formula & symmetry & theory & valence-band separation E$_{v1}$ − E$_{v2}$ [eV] \\
\hline
RbPbSbBr$_{6}$ & P312 & r2SCAN+rVV10 & 0.25 \\
IrTe$_{8}$I$_{5}$ & P$\bar{1}$ & r2SCAN+rVV10 & 0.00 \\
Na$_{3}$ErY$_{2}$S$_{6}$ & C2/m & r2SCAN meta-GGA & 0.00 \\
AgMg$_{2}$InSe$_{4}$ & I$\bar{4}$2m & r2SCAN+rVV10 & 0.00 \\
Sr$_{3}$NbAs$_{3}$O & Pnma & r2SCAN+rVV10 & 0.00 \\
C20H24Cl4N6Zn2 & P-1 & r2SCAN+rVV10 & 0.01 \\
BaCuP & P2$_{1}$3 & r2SCAN meta-GGA & 0.00 \\
AgZnGaS$_{3}$ & Cm & r2SCAN meta-GGA & 0.49 \\